Computed values

[r2SCAN+rVV10] (0001) surface of β-Si3N4 bearing 6.0 NH2 and 6.0 NH per square nanometer, band of the symmetric C-H stretch of CH3 bonded to N (mixed with the C-H stretch of CH2 bonded to C and N; one mode per cell) at the reacting site after the step N-H* + Hf(NEtMe)4 → N-Hf(NEtMe)3* + HNEtMe, in-plane cell area of 1.5 nm² (remark: such values missed their lab check in r2SCAN+rVV10; the product may have lower forms): harmonic vibrational wavenumber ν̃ = 2920 cm⁻¹, ν_anh (Morse estimate) = 2780 cm⁻¹, harmonic vibrational frequency upon H-to-D isotopic substitution = 2098 cm⁻¹
[ωB97X-D3(BJ)] gaseous RuH2F⁺, quintet, rearranged, cation of: fluorodihydridoruthenium: ω_harm (mode 1 of 6, numbered by increasing wavenumber) = 51 cm⁻¹, ω_harm (mode 2 of 6, numbered by increasing wavenumber) = 95 cm⁻¹, ω_harm (mode 3 of 6, numbered by increasing wavenumber) = 675 cm⁻¹, ω_harm (mode 4 of 6, numbered by increasing wavenumber) = 748 cm⁻¹, ω_harm (mode 5 of 6, numbered by increasing wavenumber) = 958 cm⁻¹, ω_harm (mode 6 of 6, numbered by increasing wavenumber) = 4014 cm⁻¹
[DFT-PBEsol] otherwise H-covered Si(110), band of the Si-H stretch of SiH bonded to three Si (2 modes per cell) at the reacting site before the step Cl* + H* → HCl(g) (at two bonded surface atoms (Si-Cl and Ge-H)), 1.3 nm² cell: intensity-weighted band centre (harmonic) = 2106 cm⁻¹
[ωB97X-D3(BJ)] gaseous SiHClBr⁺, singlet, cation of: bromochlorosilyl radical: ω_harm (mode 1 of 6, numbered by increasing wavenumber) = 173 cm⁻¹, ω_harm (mode 2 of 6, numbered by increasing wavenumber) = 500 cm⁻¹, ω_harm (mode 3 of 6, numbered by increasing wavenumber) = 524 cm⁻¹, ω_harm (mode 4 of 6, numbered by increasing wavenumber) = 707 cm⁻¹, ω_harm (mode 5 of 6, numbered by increasing wavenumber) = 813 cm⁻¹, ω_harm (mode 6 of 6, numbered by increasing wavenumber) = 2361 cm⁻¹
[RPBE at r2SCAN's lattice] InGaZnO4 in P2/m, hydrogen-nitrogen pair (H_i–N_O), Ga and Zn ordered in rows, charge 0, Cs symmetry, local vibrational mode: the 2nd highest of 3, a bend or wag of H across its bond to N: ω_harm = 977 cm⁻¹
[DFT-r2SCAN] low quartz (SiO2), germanium-fluorine pair (Ge_Si–F_O), charge 0, C1 symmetry, local vibrational mode: the only one, mainly a stretch of Si-F, in a phonon gap (remark: its lab check passed, but had no case like this): ω_harm = 947 cm⁻¹, harmonic LVM frequency ω with one ³⁰Si instead of ²⁸Si at a distance of 1.57 Å from the defect F atom = 933 cm⁻¹
[HSE06 at r2SCAN's lattice] monoclinic HfO2 in P21/c, C on O's site next to Sr on Hf's site, charge +4, at a 3-fold site of O, C1 symmetry, local vibrational mode: the highest of 4, mainly a stretch of O-C (remark: its lab check passed, but had no case like this): ω_harm = 1542 cm⁻¹
[ωB97X-D3(BJ)] gaseous SiHF, name: fluorosilylene: ω_harm (mode 1 of 3, numbered by increasing wavenumber) = 849 cm⁻¹, ω_harm (mode 2 of 3, numbered by increasing wavenumber) = 882 cm⁻¹, ω_harm (mode 3 of 3, numbered by increasing wavenumber) = 2012 cm⁻¹